Simulation summary

phosphorus incorporated on the silicon site surrounded by 2 Ti, 1 Ge and 3 Si (plane 1, site 1) in sample 4 of Si0.5Ge0.5 contacted with amorphous Ti0.50(Si,Ge)0.50
functional: r2SCAN
volume added by the dopant: 0.973 Å³
energy left once the dopant is taken out: 0.00082 eV
volume change left once the dopant is taken out, in size: 0.12 Å³

Σ3(112) molybdenum grain boundary with carbon segregated to interstitial site 1
functional: PET-MAD (a learned potential)
segregation energy per defect: -1.33 eV
excess volume: 0.457 Å